PBE gives GeSi5C5Sn in R3 (ε_biax = +2% in the (0001) plane, all other strains zero) a lowest zone-center optical phonon frequency (negative if imaginary) of 136.6 cm⁻¹, an average ε∞ of 9.624 and a n_avg (long-wavelength limit, mean over directions) of 3.102.
BLYP predicts that Nb4Ir3P8 in P-4m2 has a calculated energy gap of 0.0 eV.